Computed values

* EuCd(OH)2Cl2 [P3m1]: DFT (r2SCAN) interband ε2 (0.5 eV) 6.3, interband ε2 (0.75 eV) 1.3, interband ε2 (1 eV) 0.59, interband ε2 (1.25 eV) 0.38, interband ε2 (1.5 eV) 0.36, interband ε2 (2 eV) 0.55
* Hf₂Te₃ [C2/m]: r²SCAN+rVV10 interband ε2 (3 eV) 8.5, interband ε2 (5 eV) 8.7